Simulation summary

With hybrid DFT (HSE06), we obtain for triclinic Tl2MoO4 (P-1) a calculated band gap of 4.15 eV.
With hybrid DFT (HSE06), we obtain for tetragonal CsBiTe (P4/nmm) a calculated band gap of 0.00 eV.
Calculations on PbTiO3 (Amm2) with hybrid DFT (HSE06) yield a calculated band gap of 3.20 eV.
Calculations on monoclinic PbGeS3 (P2_1) with r2SCAN+rVV10 yield a calculated band gap of 2.48 eV. Experimentally, PbGeS3 (monoclinic, P21/c) has a band gap of 2.4 eV.